DFT results

GaLaOS₂ (space group Pbcm, orthorhombic) by r2SCAN -> distance to the next valence band 0.20 eV
Al₁₀MgO₁₆ (space group R3m, rhombohedral) by r2SCAN -> distance to the next valence band 0.08 eV
TiBi₃Ag₃Se₈ (space group R-3m, rhombohedral) by r²SCAN+rVV10 -> distance to the next valence band 0.31 eV
AuAg₂AsS₄ (space group I-4, tetragonal) by r2SCAN -> distance to the next valence band 0.00 eV
C₁₂H₁₁BrO₂ (space group P2₁, monoclinic) by r²SCAN+rVV10 -> distance to the next valence band 0.05 eV
Po₂Se (space group P6₃mc, hexagonal) by r²SCAN+rVV10 -> distance to the next valence band 0.43 eV
HfP₂Se₆ (space group Fdd2, orthorhombic) by r²SCAN+rVV10 -> distance to the next valence band 0.10 eV
InScZnTe₃ (space group P2₁/m, monoclinic) by r²SCAN+rVV10 -> distance to the next valence band 0.45 eV
UCe₃N₆ (space group R-3, rhombohedral) by r2SCAN -> distance to the next valence band 0.00 eV
Sn₄I₇Br (space group P3m1, trigonal) by r²SCAN+rVV10 -> distance to the next valence band 0.09 eV
Pd₂Tl₂O₇ (space group Fd-3m, cubic) by r2SCAN -> distance to the next valence band 0.00 eV
KRhF4 (space group C2/c) by r2SCAN -> distance to the next valence band 0.00 eV